formula	symmetry	system	functional	result
EuAgTeF	P4/nmm	-	SevenNet-l3i5 (machine-learned potential)	B0 44 GPa
monoclinic Pd8Cu3	C2/m	-	r²SCAN	mean atomic volume 14.1 Å³ per atom
YTa7O19	P-6c2	-	r²SCAN	lowest q = 0 optical phonon frequency ν_opt (minus sign if imaginary) 42.31 1/cm; average high-frequency dielectric constant 5.056; isotropically averaged refractive index n(λ → ∞) 2.249; ne − no 0.061
monoclinic SrWO4	P2/c	ε_[001] = +1.5%, uniaxial	HSE	calculated bandgap energy 4.65 eV